{"compound": "tetragonal Rh₄Mg₃La", "space_group": "#123", "method": "r²SCAN", "La 5d PDOS per atom integrated over occupied states": 2.6, "centroid of the occupied La 5d PDOS (EF = 0) [eV]": -2.72, "La 4f PDOS per atom integrated over occupied states": 0.3, "centroid of the occupied La 4f PDOS (EF = 0) [eV]": -1.73, "Rh 4d PDOS per atom integrated over occupied states": 8.7, "centroid of the occupied Rh 4d PDOS (EF = 0) [eV]": -1.95}
{"compound": "tetragonal Cu₃La₄O₄Se₄", "space_group": "#121", "method": "r²SCAN", "La 5d PDOS per atom integrated over occupied states": 1.3, "centroid of the occupied La 5d PDOS (EF = 0) [eV]": -3.50, "La 4f PDOS per atom integrated over occupied states": 0.2, "centroid of the occupied La 4f PDOS (EF = 0) [eV]": -2.58, "Cu 3d PDOS per atom integrated over occupied states": 9.7, "centroid of the occupied Cu 3d PDOS (EF = 0) [eV]": -2.05}
{"compound": "orthorhombic In₂Pd₃As", "space_group": "#63", "method": "r²SCAN", "Pd 4d PDOS per atom integrated over occupied states": 9.2, "centroid of the occupied Pd 4d PDOS (EF = 0) [eV]": -3.45, "In 5s PDOS per atom integrated over occupied states": 1.2, "centroid of the occupied In 5s PDOS (EF = 0) [eV]": -5.63, "In 5p PDOS per atom integrated over occupied states": 1.8, "centroid of the occupied In 5p PDOS (EF = 0) [eV]": -3.30}
{"compound": "tetragonal La₂Ca₂Sb₂N", "space_group": "#139", "method": "r²SCAN+rVV10", "La 5d PDOS per atom integrated over occupied states": 2.0, "centroid of the occupied La 5d PDOS (EF = 0) [eV]": -2.63, "La 4f PDOS per atom integrated over occupied states": 0.2, "centroid of the occupied La 4f PDOS (EF = 0) [eV]": -2.28, "Sb 5s PDOS per atom integrated over occupied states": 1.6, "centroid of the occupied Sb 5s PDOS (EF = 0) [eV]": -9.58}
{"compound": "C16H14N4O5", "space_group": "P-1", "method": "r²SCAN+rVV10", "N 2p PDOS per atom integrated over occupied states": 3.4, "band center ε_2p − E_VBM of occupied N states [eV]": -5.04}
{"compound": "orthorhombic carbon", "space_group": "#71", "method": "r²SCAN+rVV10", "C 2p PDOS per atom integrated over occupied states": 2.9, "band center ε_2p − E_VBM of occupied C states [eV]": -6.34}
{"compound": "Ba7BiSb2O2", "space_group": "I4/mmm", "method": "r²SCAN+rVV10", "Sb 5s PDOS per atom integrated over occupied states": 1.8, "centroid of the occupied Sb 5s PDOS (EF = 0) [eV]": -9.21, "Sb 5p PDOS per atom integrated over occupied states": 4.8, "centroid of the occupied Sb 5p PDOS (EF = 0) [eV]": -2.41, "O 2p PDOS per atom integrated over occupied states": 5.3, "centroid of the occupied O 2p PDOS (EF = 0) [eV]": -4.36}
{"compound": "rhombohedral Ni₆Sb", "space_group": "#166", "method": "r²SCAN", "Ni 3d PDOS per atom integrated over occupied states": 8.9, "centroid of the occupied Ni 3d PDOS (EF = 0) [eV]": -1.76, "Sb 5s PDOS per atom integrated over occupied states": 1.5, "centroid of the occupied Sb 5s PDOS (EF = 0) [eV]": -11.19, "Sb 5p PDOS per atom integrated over occupied states": 3.6, "centroid of the occupied Sb 5p PDOS (EF = 0) [eV]": -5.37}